First-principles data

Calculations on BaAg2S2 (I41/amd) with HSE06 yield a ΔEf of -1.05 eV/atom.
With HISS, we obtain for NiPdZn10 (C2/m) a V/N of 13.8 A^3/atom.